DFT-r2SCAN gives an O atom (bonded to 1 Ga and 2 Zn; 3.54 Å from the defect) at an O vacancy (charge 0; the missing O was bonded to 2 Ga and 2 Zn; nearest metals Zn at 2.1 Å, Ga at 2.2 Å, Ga at 2.2 Å, Zn at 2.3 Å and Ga at 3.5 Å) in amorphous GaZnO_x (Ga/Zn = 2/1) (remark: such values missed their lab check; a learned potential made the glass) a ¹⁷O quadrupole coupling constant (C_Q) of 5.30 MHz and an electric field gradient asymmetry parameter of 0.83.

HISS predicts that the Ge–F complex (Ge_Si–Fᵢ) in elemental silicon (Si) (total magnetization (μB): 1 for q = 0, 0 for q = -1, metastable minimum for q = -1) (remark: one charge is never the lowest (negative U); it has rearranged away from the named sites; the pair isn't bound at some charges; one charge would lose its carrier to a band; this method missed its lab check) has an E(0/1-) - E_VBM of 1.50 eV and an E_CBM - E(0/1-) of -0.08 eV.

r2SCAN molecular dynamics predicts that the recoil ejection of MoO2 from the surface of MoS₂ monolayer with S partially exchanged for O (2.9 × 10¹⁴ cm⁻²) (MoO₂ (bridging ligands included) given a 19.18 eV kick normal to and out of the surface, 4 Mo-S and 4 O-Mo bonds to the surface, Mo lying 1.66 Å below the top atom, 1.40 nm² lateral cell, 0 K, one MD run) has a magnetization integrated over the atomic spheres of the MoO₂ at 122.3 fs of 0.65 Bohr magnetons, a magnetization integrated over the atomic spheres of the MoO₂ at 154.09 fs of 0.83 Bohr magnetons, a magnetization integrated over the atomic spheres of the MoO₂ at 190.76 fs of 0.94 Bohr magnetons, a magnetization integrated over the atomic spheres of the MoO₂ at 241.93 fs of 1.28 Bohr magnetons, a magnetization integrated over the atomic spheres of the MoO₂ at 298.08 fs of 1.69 Bohr magnetons and a magnetization integrated over the atomic spheres of the MoO₂ at 354.88 fs of 1.25 Bohr magnetons.

r2SCAN+rVV10 gives a C atom (in C11H10Co2O5; bonded to H, C and 2 Co) of the adsorbed product of the step CCTBA → CO* + C11H10Co2O5* (CCTBA dissociates at its Co-C bond) on clean Ir(111) surface (surface coverage 0.98 nm⁻²) (remark: the product may have lower forms) a bond length d(C-H) of 1.08 Å, a bond length d(C-C) of 1.33 Å, a d_min(C–Co) of 1.90 Å, a C-Co bond length (max) of 1.98 Å and a height above the topmost non-hydrogen atom of the adsorbate-free surface of 4.2 Å.

r2SCAN-D4/SMD//B3LYP-D4 gives the aqueous cleavage of the Zr-N bond of Zr(OH)3-NHZr(OH)3 (a cluster model of the oxidised surface of a nitride of Zr) by H2O2 (keeping its O-O bond) (3 further explicit waters, etchant at 1 mol/L, a path on which the metal first binds the new group) (remark: this method missed its lab check; in ωB97M-V/SMD it lies below a neighboring minimum, so is no barrier from that side; includes the metal's uptake of water; the metal may hold too few waters; forms with a further bridge, which can be much lower, were left out) a free energy of the H-transfer transition state TS3 relative to the isolated reactants at 25 °C of -167.5 kJ mol⁻¹.

r2SCAN+rVV10 gives the band of the Si-O stretch of OH bonded to Si (mixed with the bend of OH bonded to Si; motion of the slab's own bonds; the higher in wavenumber of 2 such; one mode per cell) at the reacting site before the step Zr-O-H* + Hf(NMe2)4 → Zr-O-Hf(NMe2)3* + HNMe2 (earlier: ZrCl4 binds at O-H and loses Cl as HCl, then H2O replaces the grafted group's Cl with OH, releasing HCl (three times)) on Q³ α-cristobalite SiO₂(101) surface (4.9 SiOH nm⁻²) (1.6 nm² supercell) (remark: such values missed their lab check in r2SCAN+rVV10) a harmonic vibrational wavenumber ν̃ of 1008 cm⁻¹.

DFT-r2SCAN gives an extra Ar atom in amorphous WN (mean over cells, without zero-point energy) (remark: not checked against measurements; leaves out a cell with no converged saddle; for H in metallic glasses such barriers are mostly above the measured ones; a learned potential made the glass) an E_a,perm per atom (Ar gas reference) of 9.52 eV.

DFT-r2SCAN predicts that a Ga atom (neighbours O at 1.82, 1.83 and 1.85 Å; H at 1.59 Å; nearest metal Zn at 2.86 Å; 1.59 Å from the defect) at an O vacancy with one H 2.5 Å away (charge -1; as H on metal; the missing O was bonded to 1 In and 2 Zn; the metals nearest to the vacant site are Zn at 1.2 Å, In at 1.9 Å, Zn at 2.8 Å, Ga at 3.1 Å and Ga at 3.4 Å) in amorphous InGaZnO4 of low density (5.24 g/cm³) (remark: such values missed their lab check; a learned potential made the glass; metals trap two of the electrons, and in HSE06 such forms are almost never as stable as charge +1) has a ⁷¹Ga NMR quadrupolar coupling parameter C_Q of 5.0 MHz and an electric field gradient asymmetry parameter of 0.16.

DFT-r2SCAN gives an O atom (bonded to 4 In and 1 Zn at 2.08 to 2.43 Å) in amorphous InZnO_x (In/Zn = 2/1) (pristine, quenched model 4) (remark: such values missed their lab check; a learned potential made the glass; the sign means little, as η is near 1) a ¹⁷O quadrupole coupling constant (C_Q) of 1.82 MHz and an electric field gradient asymmetry parameter of 0.94.

PBEsol ΔSCF on r2SCAN+rVV10 geometries gives a surface Zn atom (bonded to O and 2 F, and to N of the adsorbate; 0.2 Å below the adsorbate-free surface's top heavy atom) beside intact adsorbed pyridine on fluorinated wurtzite ZnO(101̄0) (F coverage 11.9 nm⁻²) (surface coverage 0.75 nm⁻²) (remark: its lab check passed, but had no case like this; the surface is metastable, as it has a lower form; a bond of the surface opens) a Zn 2p3/2 BE shift from the substrate signal of 0.44 eV.

r2SCAN+rVV10 gives a C atom (in C2H6Al; bonded to 3 H and Al; one of 2 alike) of the adsorbed product of the step AlMe3 → AlMe2* + Me* on bare Au(111) (coverage 0.86 per nm²) (remark: the real surface's full reconstruction is left out; the product may have lower forms) a d_min(C–H) of 1.09 Å, a C-H bond length (max) of 1.10 Å, a bond length d(C-Al) of 1.96 Å and a height above the topmost non-hydrogen atom of the adsorbate-free surface of 3.2 Å.

rev-vdW-DF2 gives AlH(Me-amd) adsorbed on Al/Cu-terminated η2-CuAl(001) (axes b < c < a) (Me-amd: N,N'-dimethylacetamidinate) a minimum bond length from adsorbed-species aluminum to surface copper of 2.41 Å, a shortest Al(adsorbate)–Al(surface) bond length of 2.88 Å, a minimum bond length from adsorbed-species nitrogen to surface aluminum of 1.98 Å, a minimum bond length from adsorbed-species carbon to surface aluminum of 2.08 Å, a d(Al–N) in the adsorbate of 1.96 Å and a longest C–N bond in the adsorbed species of 1.55 Å.